Computed values

We ran r2SCAN on B2 Ga1 Mo2 (Cmmm) and found that its formation energy from the elements is -0.3 eV per atom. We ran SCAN on Ba4 O1 Sb2 (Cmcm) and found that its formation energy from the elements is -1.7 eV per atom.